polar Pca2₁ ZrO$_2$ with cation-site fractions of 6.25% Y and 6.25% Nb, (001) layer, +2% biaxial strain, one quasi-random Zr$_{28}$Y$_2$Nb$_2$O$_{64}$ structure, lowest polarization-inversion path found with no constraint on the path, 32 formula units by r²SCAN+rVV10 (remark: not checked against measurements; the path passes a structure below both polar states; its saddle is one of uniform reversal) → polarization reversal barrier 11.5 meV per formula unit
Pca2₁ HfO$_2$ with 6.25% Ca on cation sites, compensated by vacancies on 3.12% of O sites, (001) film, +2% biaxial strain, Hf$_{30}$Ca$_2$O$_{62}$ SQS cell, homogeneous polarization switching via Pbcm with O crossing the cation planes by DFT (LDA) (remark: not checked against measurements) → polarization reversal barrier 148.2 meV per formula unit, energy of the switched state relative to the initial state, with the dopant sites unchanged 0.0 meV per formula unit, ½ΔP on switching, c-axis component 65.1 μC cm⁻²
polar orthorhombic (Pca21) HfO2 with In on 6.25% of the cation sites and compensating vacancies on 1.56% of the O sites, (111) film at 0% biaxial strain, one quasi-random Hf30In2O63 cell, uniform polarization reversal through the tetragonal structure by DFT (LDA) (remark: not checked against measurements) → polarization reversal barrier 59.0 meV per formula unit, energy of the switched state relative to the initial state, with the dopant sites unchanged -1.0 meV per formula unit, ½ΔP on switching, c-axis component 52.7 μC cm⁻²
polar Pca2₁ phase of Hf$_{0.5}$Zr$_{0.5}$O$_2$ with 6.25 cat.% Sn, (001) thin film, in-plane biaxial strain +2%, one Hf$_{15}$Zr$_{15}$Sn$_2$O$_{64}$ quasirandom supercell, homogeneous ferroelectric switching along the polar/spacer layer-exchange path by r²SCAN+rVV10 (remark: not checked against measurements; the path passes a structure below both polar states) → polarization reversal barrier 11.5 meV per formula unit